## Rh3ZnIn3 in #166
r2SCAN results
E_f: -0.5 eV/atom

## RbPrHgTe3 in #63
HSE06 results
remark: 4f levels left out
calculated smallest direct gap: 1.62 eV
calculated band gap with SOC: 1.40 eV
calculated minimum direct band gap with spin-orbit coupling: 1.40 eV

## Ca3Fe2(SeO3)6 in #167
HSE06 results
maximum absolute site-projected moment within Fe spheres: 4.09 μB

## Ca2CdOsO6 in #146
r2SCAN results
calculated energy band gap: 0.0 eV

## YMg3Ag4 in #123
r2SCAN results
calculated energy band gap: 0.0 eV

## PbWO4-III
r2SCAN results
Pb 6s electron count per atom (filled states): 1.9
occupied Pb 6s band center relative to the valence band maximum: -5.21 eV
Pb 6p electron count per atom (filled states): 0.8
occupied Pb 6p band center relative to the valence band maximum: -3.32 eV
W 5d electron count per atom (filled states): 3.1
occupied W 5d band center relative to the valence band maximum: -4.25 eV

## AlCrWO6 in #163
r2SCAN+U results
energy separation to the next valence band of the same spin: 0.00 eV

## Na2AgRuF8 in #65
HSE06 results
calculated smallest direct gap: 1.39 eV